alpha-quartz GeO2 (P3121), Y on Ge's site, charge +1, spin 1, about C1 symmetry; hybrid DFT (HSE06) (remark: a lower, rearranged state exists; the ground state is unsure); summed spin population Σρ(Ge) -0.01 electrons; summed spin population Σρ(O) 2.02 electrons; summed spin population Σρ(Y) -0.01 electrons
gas-phase dissociation MgCp(OtBu) → Mg(OtBu) + Cp; r²SCAN-D4//ωB97X-D3(BJ) (remark: not checked against measurements); bond strength (BDE, 0 K) 3.37 eV
HfO2(-111) (monoclinic, hydroxylated, 2.3 terminal OH + 2.3 bridging OH + 2.3 H2O per nm²), N atom (bonded to 2 C and Hf; one of 3 alike) of intact adsorbed Hf(NEtMe)4, coverage 0.76 × 10¹⁴ cm⁻²; r²SCAN+rVV10 (remark: at best metastable, as a reacted form is lower; a bond of the surface opens); minimum N–C bond length 1.45 Å; distance from N to its farthest bonded C neighbor 1.46 Å; internuclear distance of the nitrogen-hafnium bond 2.06 Å; height relative to the topmost heavy atom of the surface before adsorption 2.3 Å
aqueous-phase Si–H hydrolysis by H2O in the SiH(SiH3)(OH)-H cluster model of Si, microsolvated by 3 additional waters, in pure water, associative channel; ωB97M-V/SMD//B3LYP-D4 (remark: this method missed its lab check); ΔG(separated reactants → reactant complex) at 25 °C 16.7 kJ/mol; free energy ΔG of the reaction intermediate referenced to infinitely separated reactants (adduct, 25 °C) 94.7 kJ/mol; free energy of the second transition state (Si–H bond breaking and hydrogen transfer) with respect to the isolated reactants at 25 °C 105.5 kJ/mol; Gibbs free energy of the product complex relative to the separated reactants at 25 °C -71.0 kJ/mol
bixbyite diindium trioxide, gallium–nitrogen defect pair (Ga_In–N_O), lowest-energy configuration for each charge state; DFT (r2SCAN) (remark: its two charges lie on unlike sites or axes; not checked against measurements); E(0/+) - E_VBM 1.00 eV; pressure derivative of the (+1/0) level position above the valence-band maximum -11 meV/GPa; shift per unit pressure of the (+1/0) trap depth measured from the conduction band edge, EC − ET 45 meV/GPa
diamond cubic elemental silicon, tungsten interstitial defect (W_i), charge state q = 0; r²SCAN + T-matrix (remark: not checked against measurements); lowest resonant phonon-scattering frequency, sharp or broad, from the scattering phase shifts 5.5 THz
non-crystalline In–Ga–Zn oxide with [In]:[Ga]:[Zn] = 4:1:1, O atom (bonded to 3 In; 3.71 Å from the defect) at interstitial H (charge -1; as H on metal; nearest metals Zn at 1.7 Å, In at 1.8 Å, Ga at 2.8 Å, In at 3.3 Å and In at 3.4 Å); DFT (r2SCAN) (remark: such values missed their lab check; a learned potential made the glass; usually not the lowest form at this charge); oxygen-17 quadrupolar coupling C_Q 4.49 MHz; asymmetry ηQ of the quadrupole coupling tensor 0.33
clean RuAl(110), etch step CF4(g) → CF3 (on 2 Ru) + F (on 1 Al and 1 Ru) (CF4 breaking its C-F bond), surface area of 1.00 nm² per cell; RPBE//r²SCAN+rVV10 (remark: not checked against measurements; its electronic state is in doubt; r2SCAN+rVV10's magnetism here may be an artefact); reactant adsorption energy before reaction (negative means binding) 0.15 eV; reaction energy referenced to the separated reactants -0.31 eV
bare W(110), band of the C-H stretch of CH bonded to two C and three W (one mode per cell) at the reacting site after the step RuCp2 → Ru(C5H5)* + C5H5*, 1.1 nm² cell; r²SCAN+rVV10 (remark: not checked against measurements; the product may have lower forms); IR intensity per cell from the dynamic dipole normal to the surface 0.3 km/mol
clean (2×2)-reconstructed GaAs(111)A surface, reaction InCl(g) → InCl* (adsorption of a growth species), A = 1.66 nm² per surface cell; ωB97M-V//r²SCAN+rVV10 (remark: not checked against measurements); adsorption energy (negative values indicate binding) -0.58 eV
B-Nb2O5 (C2/c), Sr on Nb's site; DD-RSH-CAM; max. stable charge state q 3 e; lowest thermodynamically stable charge state -3 e
alpha-trisilicon tetranitride (P31c), germanium dopant on a silicon site (Ge_Si), 6c site, 4-fold coordinated by nitrogen, average site–N distance 1.74 Å; hybrid DFT (HSE06); shortest Ge–N bond length, q = -4 1.94 Å; Δr(Ge) from the lattice site, q = -4 0.51 Å
clean (111) surface of aluminum, N atom (bonded to 2 C and Si, and to Al of the surface) of intact adsorbed SiH3(NMe2), coverage 0.91 × 10¹⁴ cm⁻²; RPBE ΔSCF on r²SCAN+rVV10 geometries (remark: its lab check passed, but had no case like this); N 1s core-level binding energy (CLBE, Fermi-level reference, aligned to one measured peak) 400.18 eV
PtAl2 (platinum dialuminide) (Fm-3m), free-standing 0.83 nm thick (110) film, 4-monolayer film, J ∥ [1-10], 300 K; PBEsol on rescaled r²SCAN geometries (remark: not checked against measurements); ballistic conductance per unit width for a Fermi level shift of -0.2 eV 6.99 G₀/nm; ballistic conductance per unit width for a Fermi level shift of -0.1 eV 7.67 G₀/nm; ballistic conductance per unit width for a Fermi level shift of +0.1 eV 7.45 G₀/nm; ballistic conductance per unit width for a Fermi level shift of +0.2 eV 8.36 G₀/nm
an extra He atom in amorphous Ru50Ta50, in one cell, at the highest saddle of the easiest endless path, with nearby atoms Ta 1.81, Ta 2.08, Ru 2.27 Å away, without zero-point energy; RPBE on rescaled r²SCAN geometries (remark: not checked against measurements; for H in metallic glasses such barriers are mostly above the measured ones; a learned potential made the glass); apparent activation energy of He permeation per atom, gas-phase reference 4.13 eV; Ea,diff 1.60 eV
Co_3 on TiN(111) capped by a full O layer in the would-be N positions, one third of it H-covered, lowest-lying isomer found, unreacted with the support; RPBE (remark: the same calculation in r2SCAN+rVV10 missed its lab check; rests on an intact structure that is metastable against reacting with the surface; an idealized termination); energy per atom to break the cluster up completely into isolated adatoms on the surface 0.91 eV; adatom detachment energy (one atom, final state an isolated adatom) 1.50 eV; energy per atom relative to the bulk metal 2.38 eV; mean adsorption energy per atom relative to free atoms (positive = exothermic) 1.97 eV
hydroxylated α-cristobalite SiO2(101) (single silanols, 4.9 OH/nm²), band of the torsion of OH bonded to Si (one mode per cell) at the reacting site before the step O-HfBr3* + H → O-HfBr2* + HBr (earlier: HfBr4 binds at O-H and loses Br as HBr), in-plane cell area of 1.6 nm²; DFT (PBEsol) (remark: such values missed their lab check in r2SCAN+rVV10); band position (harmonic approximation) 512 cm-1
reaction HI* → H* + I* on Si-terminated PtSi(011) (axes b < a < c) precovered with 6.3 I per nm², in-plane cell area 1.58 nm²; optB88-vdW//rev-vdW-DF2 (remark: not checked against measurements; the surface itself rearranges); reaction energy at infinite separation of the adsorbed species 0.08 eV
O vacancy near the interface of amorphous HfO2 on monolayer WS2, 3.2 Å into the amorphous HfO2 from interface 1, total charge 0, reaction: among the atoms of the O vacancy + H2, a step that breaks Hf-H and forms Hf-H; HSE06+D3(BJ) (remark: one path at one site in one model; a more direct path may be much lower; a doubtful saddle; no saddle lies above both ends; not checked against measurements); ETS − E(site⁰) − E(H2, gas) -0.45 eV
Zn substituting for Cu at the Σ5 (310)[001] symmetric tilt grain boundary in θ-CuAl2, 2.2 solute atoms per nm²; r²SCAN + Landauer transport (remark: this method missed its lab check on pure metals' clean boundaries; may include another fault beside the boundary; the solute hardly binds there; the solute's site lies off the boundary plane; may not be converged); change in specific resistance relative to the clean grain boundary 0.032 fΩ m²; resistance-area product 0.535 fΩ m²; electron reflection coefficient R (mean) 33.1 %; Landauer–Büttiker conductance per unit area 0.6190 ×10¹⁵ S/m²
elementary step CH2N* + * → HCN* + H* on NiAl(100) with Al termination; rev-vdW-DF2 (remark: the barrier may be too low, as DFT didn't follow the whole path); breaking C-H bond distance at the TS 1.96 Å; magnitude of the imaginary frequency at the transition state in the rigid-slab approximation 396 cm-1; net adsorbate charge at the transition state from Bader analysis -2.37 e; zero-point energy contribution to the forward activation barrier -0.16 eV
ordered In0.25Al0.75P (P-43m), chromium interstitial defect (Cr_i), chemically ordered alloy; r²SCAN with HSE06 band edges (remark: a lower state may be missing; less sure for a partly filled d or f shell; the host's gap may be too narrow); E(+/2+) - E_VBM 0.34 eV; E_CBM - E(+/2+) 2.06 eV; E(0/+) - E_VBM 2.35 eV; E_CBM - E(0/+) 0.05 eV
H-covered InN(0001), reaction H* + H* → H2(g) (recombinative desorption) at two neighbouring top atoms (In-H and In-H), H on three top atoms in four, 1.30 nm² cell; rev-vdW-DF2//r²SCAN+rVV10 (remark: not checked against measurements); energy change of reaction, final state = separated products 0.46 eV
the gas-phase protolysis MoO2F2 + HN(CH3)2 → MoO2(N(CH3)2)F + HF; transition-state theory with Eckart tunneling on PBE0-D3(BJ)//ωB97X-D3(BJ) (remark: the same calculation in ωB97M-V missed its lab check on rates); common logarithm of the high-pressure limiting rate coefficient in cm³ molecule⁻¹ s⁻¹ at 100 °C -17.4; common logarithm of the high-pressure limiting rate coefficient in cm³ molecule⁻¹ s⁻¹ at 200 °C -16.8; common logarithm of the high-pressure limiting rate coefficient in cm³ molecule⁻¹ s⁻¹ at 300 °C -16.3; common logarithm of the high-pressure limiting rate coefficient in cm³ molecule⁻¹ s⁻¹ at 400 °C -16.0
the aqueous oxidation of the Si-H bond of Si(SiH3)(OH)2-H (a cluster model of silicon) by H2O2 with F⁻, 3 further explicit waters, etchant at 1 mol/L, its parts already together, multistep oxidation; ωB97M-V/SMD//B3LYP-D4 (remark: this method missed its lab check; the change with temperature is unreliable; probably too high, as this functional overestimates saddles with a long O-O bond); overall free-energy barrier ΔG‡ (80 °C, largest climb from the reactants or any earlier minimum) 112.4 kJ/mol; log10 of the pseudo-first-order Eyring rate constant per bond in s⁻¹ at 80 °C and 1 mol/L preassociated etchant -3.8
non-crystalline In–Ga–Zn oxide with [In]:[Ga]:[Zn] = 3:2:1, O atom (bonded to 3 In; 3.24 Å from the defect) at interstitial H (charge -1; as a hydroxyl; nearest metals Ga at 2.6 Å, Ga at 2.6 Å, In at 2.6 Å, Ga at 2.6 Å and In at 2.7 Å); DFT (r2SCAN) (remark: not checked against measurements; a learned potential made the glass; it may ionize in a larger cell; metals trap two of the electrons, and in HSE06 such forms are almost never as stable as charge +1; without the cell's charged background, about 0.2 eV higher per unit of positive charge; with the core hole its sign may differ); O 1s binding energy shift in the initial-state approximation, relative to the O mean in the pristine film -0.54 eV; initial-state O 1s core-level shift (CLS) from the same atom's binding energy in the pristine structure -0.17 eV
OH-terminated α-Al2O3(0001) with 15.3 bridging OH nm⁻², band of the antisymmetric Al-C stretch of CH3 bonded to Al (the lower in wavenumber of 2 such; 2 modes per cell) at the reacting site after the step O-SiMe3* + Al2Me6 → O-Al2Me5* + SiMe4 (earlier: SiMe3(NMe2) binds at O-H and loses NMe2 as HNMe2), in-plane cell area of 1.4 nm²; r²SCAN+rVV10 (remark: the product may have lower forms; less sure, as it couples to atoms that were held); contribution of the assigned motion to the band 31 %
gallium zinc oxide (amorphous, 1 Ga per 2 Zn), Ga atom (with a share of the trapped electrons; neighbours O at 1.88, 2.06, 2.07 and 2.12 Å; nearest metal Zn at 2.47 Å; 1.58 Å from the defect) at an O vacancy (charge 0; the missing O was bonded to 1 Ga and 2 Zn; nearest metals Zn at 1.3 Å, Ga at 1.6 Å, Zn at 2.2 Å, Zn at 3.4 Å and Ga at 3.4 Å); DFT (r2SCAN) (remark: a learned potential made the glass); defect-induced increase in the s-electron population of the atom's sphere 0.09
SiC (carborundum) (P6_3mc), Cl on C's site at the threading edge (a-type) dislocation, 4H stacking, [0001] line with b = 1/3⟨11-20⟩, glide on (1-100), lowest-energy reconstruction found for the core, single defect per 10.1 Å length of dislocation; HSE06 on r²SCAN geometries (remark: the same calculation in r2SCAN missed its lab check in Si; may not be converged with the cell's size; a better reconstructed core would probably bind less); binding energy to the dislocation (positive = attractive) for a mid-gap Fermi level, charge state +1 at the core and +3 in the bulk 5.92 eV; defect–dislocation binding energy for q = +2, positive for attraction 5.62 eV; defect–dislocation binding energy for q = +1, positive for attraction 6.88 eV
aqueous-phase reaction of F⁻ with Si(SiH3)(OH)2-SiH3 (Si cluster model) that breaks the Si-Si bond, microsolvated with 1 extra H2O, 1 mol·L⁻¹ etchant, associative (via adduct); ωB97M-V/SMD//B3LYP-D4 (remark: this method missed its lab check; with so few waters the barrier may be far off); overall free-energy barrier ΔG‡ (25 °C, largest climb from the reactants or any earlier minimum) 15.7 kJ/mol; log10 of the pseudo-first-order Eyring rate constant per bond in s⁻¹ at 25 °C and 1 mol/L etchant 10.0
wurtzite aluminium nitride (P6_3mc), carbon–hafnium defect pair (C_N–Hf_Al), lowest-energy configuration for each charge state; hybrid DFT (HSE06) (remark: not checked against measurements); (+1/0) charge transition level above the VBM at -1.5% hydrostatic volume change 1.037 eV; (+1/0) charge transition level above the VBM at +1.5% hydrostatic volume change 1.027 eV; thermodynamic transition level ε(+1/0) relative to the valence band maximum under -2% biaxial strain in the (001) plane 1.190 eV; thermodynamic transition level ε(+1/0) relative to the valence band maximum under +2% biaxial strain in the (001) plane 0.900 eV; Fermi level above EV at which the stable charge state changes between +1 and 0, for the lowest-energy defect orientation at -1% strain under uniaxial stress along [100] 1.062 eV; Fermi level above EV at which the stable charge state changes between +1 and 0, for the lowest-energy defect orientation at +1% strain under uniaxial stress along [100] 1.004 eV
P on Si's site with added H near the interface of Si4O5N2 on Si(001), 3.5 Å into the Si from interface 1; hybrid DFT (HSE06) (remark: one site in one model; one charge is only metastable; its depth differs with its charge; this method missed its lab check); ε(+1/0) − E_VBM, Si -0.06 eV